hcp metallic lead, (0001) slab, 11.7 Å film by optB88-vdW -> surface energy per unit area 0.39 J m⁻² [lab value: Pb (fcc, Fm-3m): mean surface energy 0.61 J/m² (value for 0 K)]
Cd₅S₃Se₂ in R3m, (112̄0) slab, 8.4 Å film by LDA (remark: doubtful: it includes the strain energy of another functional's geometry) -> surface energy per unit area 0.46 J m⁻²
alpha-tungsten silicide, (110) slab, 11.4 Å film by PET-MAD-S 1.6 (machine-learned potential) -> surface energy per unit area 2.25 J m⁻²
Ti4O5 in I4/m, (100) surface, 13.3 Å film by r2SCAN+D3(BJ)-ATM -> surface energy per unit area 1.72 J m⁻²